compound & case & theory & remark & transition-state energy relative to that on the clean surface, both referenced to the gas phase [eV] \\
\hline
the reaction SiH3Cl* → SiH2Cl* + H* on Co/Si-terminated CoSi(100) precovered with 1.9 (Cp) per nm² & 1.56 nm² cell & RPBE//rev-vdW-DF2 & the clean surface's value is doubtful; the clean surface's cell may differ in width & 0.07 \\